Calculated properties

Crystal, Space group, Case, Theory, Remark, Result
chromium tantalate(100) slab, "Cmmm, orthorhombic", 12.9 Å film, vdW-DF-C09, -, density of states within about 0.2 eV of the Fermi level 0.329 states/eV per atom; spin polarisation near the Fermi level 61.31 %; largest spin moment on one atom 2.734 μB
PtNiGe, "Pmmn, orthorhombic", -, DFT (r2SCAN), -, density of states within about 0.2 eV of the Fermi level 0.466 states/eV per atom
MnFe2(0001) slab, "P-3m1, trigonal", 7.1 Å film, DFT-PBE, doubtful, density of states within about 0.2 eV of the Fermi level 1.331 states/eV per atom; spin polarisation near the Fermi level -8.82 %; largest spin moment on one atom 2.809 μB
LiSc2Pt(110) slab, "Fm-3m, cubic", 4.6 Å film, DFT-PBEsol, -, density of states within about 0.2 eV of the Fermi level 1.350 states/eV per atom
RuCoGeSi(100) slab, "P21, monoclinic", 13.9 Å film, DFT-PBEsol, -, density of states within about 0.2 eV of the Fermi level 0.548 states/eV per atom; spin polarisation near the Fermi level -10.18 %; largest spin moment on one atom 0.622 μB
NiGaS2Br2, "Pmm2, orthorhombic", -, DFT (r2SCAN), doubtful, density of states within about 0.2 eV of the Fermi level 0.372 states/eV per atom; largest spin moment on one atom 0.271 μB
ThCr2Si2-type BaRh2As2, "I4/mmm, tetragonal", -, DFT-PBE, -, density of states within about 0.2 eV of the Fermi level 0.639 states/eV per atom
PdIn, -, "(110) film, about 14 Å thick, with Al for the outermost In", DFT-PBEsol, -, density of states within about 0.2 eV of the Fermi level 0.386 states/eV per atom